Calculated properties

formula; symmetry; theory; remark; maximum zone-center phonon frequency (no LO-TO splitting) [cm^-1]
YRuIr; Imma; PBEsol; without LO-TO splitting; 246